Compound & Symmetry & Case & Functional & Remark & Result & experiment \\
\hline
Hf1 Se6 Ti2 & P$\bar{3}$1m & freestanding sheet, 1 ML & rVV10 & - & work function Φ 5.38 eV & - \\
PdAu2 & R-3m & (11-20) surface, 7.1 Å film & DFT-HSE06 & - & work function Φ 5.05 eV & - \\
Ge1 In1 Sb1 Te4 & R3m & - & r²SCAN+rVV10 & - & E$_f$ -0.19 eV per atom & - \\
(11$\bar{2}$0) Cu1 La1 Mg1 P2 surface & P3m1 & d$_{slab}$ = 4.1 Å & MACE-MPA-0 (machine-learned potential) & - & surface energy γ 0.83 J/m^2 & - \\
Ga1 In1 S1 Te1 & - & neutral antisite Te on the S sublattice in a sheet, 36-atom simulation cell, with respect to the elemental phases & DFT-r2SCAN & - & ΔE$_f$ 0.46 eV & - \\
Ca2Pt2In & C2/c & (100) surface, 19.3 Å film & DFT-HSE06 & - & calculated E$_{gap}$ 0.00 eV & - \\
Mo1 Ta1 W6 & Cmmm & neutral vacant W site (site 2 of 3), 32 atoms per supercell & DFT-PBEsol & - & density of states within about 0.4 eV of the Fermi energy 0.487 states/eV per atom & - \\
15R-silicon carbide & - & Bi dopant on a Si site (site 3 of 5), 1 out of 20 & DFT-r2SCAN & - & calculated largest gap near E$_F$ 1.886 eV; calculated E$_{gap}$ (HOMO-LUMO) 0.000 eV & undoped SiC (15R, R3m): band gap = 3.0 eV (indirect) \\
P1 Pd1 Sr1 & P2$_1$3 & - & BLYP & doubtful: it includes the strain energy of another functional's geometry & E$_f$ -1.05 eV per atom & - \\
Ca1 Ru1 Y2 & P4/mmm & - & DFT-PBEsol & - & E$_f$ -0.18 eV per atom & - \\
(110) Ag1 Pd1 Zn2 surface & Fm$\bar{3}$m & d$_{slab}$ = 10.8 Å & r²SCAN+D3(BJ) & - & density of states within about 0.2 eV of the Fermi energy 0.323 states/eV per atom & - \\
Cu1 Ga1 Mg3 Pd1 Y3 & P3 & neutral antisite Ga on the Mg sublattice, 27 atoms per supercell & DFT-r2SCAN & - & density of states within about 0.4 eV of the Fermi energy 0.653 states/eV per atom & - \\
Cu3 Ni1 Pd4 & P4/mmm & - & r²SCAN+rVV10 & - & density of states within about 0.4 eV of the Fermi energy 0.672 states/eV per atom; spin polarization around the Fermi energy -42.93 %; largest atomic spin magnetic moment 1.121 μ_B & - \\
Ga5PAs4 & I-4m2 & (100) surface, 7.9 Å film & DFT-r2SCAN & - & IP 5.26 eV & - \\
In$_2$Si$_2$O$_7$ (indium disilicate) & Fd$\bar{3}$m & Zn dopant on an In site, 1 out of 8 & DFT-PBEsol & - & total magnetic moment per cell 1 μ_B; largest atomic spin magnetic moment 0.084 μ_B & - \\
I1 N3 Rb2 & P4/mbm & Br dopant on an I site, 1 out of 8 & r²SCAN+D3(BJ)-ATM & - & calculated largest gap near E$_F$ 4.702 eV; calculated E$_{gap}$ (HOMO-LUMO) 4.702 eV & - \\
SrCa2ZnN & Pmmm & C substituting for N, 1 in 6 & DFT-PBEsol & - & density of states within about 0.4 eV of the Fermi energy 0.755 states/eV per atom & - \\
Cu2HgSiS4 & Pmn21 & Mn substituting for Si, 1 in 4 & DFT-r2SCAN & - & substitution energy 0.35 eV & - \\
Cu3 Ni1 Se2 Te2 & Cmm2 & - & DFT (LDA) & doubtful: it includes the strain energy of another functional's geometry & enthalpy of mixing ΔH$_{mix}$ from the P$\bar{4}$3m end members Cu$_3$NiTe$_4$ and Cu$_3$NiSe$_4$ -10.84 meV per atom & - \\
Nb2NiAl3 & P63/mmc & neutral Al-on-Ni antisite, 36-atom cell & DFT-HSE06 & doubtful: the average over energy may be far from the value at the Fermi level itself, and can even change the other way & density of states within about 0.4 eV of the Fermi energy 0.288 states/eV per atom & - \\
(10$\bar{1}$0) ordered InP$_{0.5}$Sb$_{0.5}$ surface & P$\bar{3}$m1 & d$_{slab}$ = 3.4 Å & TM & doubtful: it includes the strain energy of another functional's geometry & surface energy γ 0.62 J/m^2 & - \\
Pd2NiSn4 & R-3m & (11-20) surface, 10.5 Å film & DFT-r2SCAN & - & surface energy γ 0.93 J/m^2 & - \\
Ga2 Ni4 Sc1 Ti1 & P$\bar{6}$m2 & neutral vacant Ni site (next to 3 Ga, 4 Ni, 3 Sc and 1 Ti), 32-atom simulation cell, with respect to the elemental phases & MACE-MPA-0 (machine-learned potential) & - & ΔE$_f$ 1.38 eV & - \\
Zr2AuAl2 & P4/mbm & (100) surface, 19.7 Å film & WC & - & work function Φ 3.44 eV & - \\
Ga1 Pt12 Ti2 Zn1 & I4/mmm & - & DFT-r2SCAN & - & volume 15.0 Å^3/atom & - \\
LaO2 & Immm & Ba substituting for La, 1 in 10 & DFT-PBEsol & doubtful & total magnetic moment per cell 0.554 μ_B; largest atomic spin magnetic moment 0.037 μ_B & - \\
PbCl2-type calcium fluoride & - & neutral vacant F site (4-fold site), 24 atoms per supercell & DFT-HSE06 & - & calculated largest gap near E$_F$ 6.564 eV; calculated E$_{gap}$ (HOMO-LUMO) 1.698 eV; total magnetic moment per cell 1 μ_B; largest atomic spin magnetic moment 0.043 μ_B & undoped CaF2 (Fm-3m): band gap = 11.8 eV \\
Au5 Ni1 & C2/m & - & HSEsol & - & calculated E$_{gap}$ 0.00 eV & - \\
YSi$_2$ (yttrium disilicide) & P6/mmm & In dopant on an Y site, 1 out of 8 & DFT-r2SCAN & - & substitution energy 3.82 eV & - \\
(11$\bar{2}$0) Al3 Ga1 N2 P2 surface & P3m1 & d$_{slab}$ = 8.7 Å & GAM & - & electron affinity χ 3.85 eV & - \\
ordered BeSe$_{0.5}$Te$_{0.5}$ & P$\bar{4}$m2 & - & DFT-HSE06 & - & calculated largest gap near E$_F$ 2.600 eV; calculated E$_{gap}$ (HOMO-LUMO) 2.600 eV & - \\
inverse Heusler Mn$_2$CoGa & F$\bar{4}$3m & Ag dopant on a Mn site (next to 4 Co and 4 Mn), 1 out of 16 & DFT-r2SCAN & doubtful & substitution energy 1.08 eV & - \\